First-principles data

[HSE06] tetragonal ordered In0.2Al0.8As0.8Sb0.2 (I-4m2), same cell size and shape as GaAl4As4Sb: calculated band-gap energy = 1.70 eV
[PET-OMat-S (machine-learned potential)] SrMgZn2Ga2 (P-3m1): bulk modulus = 44 GPa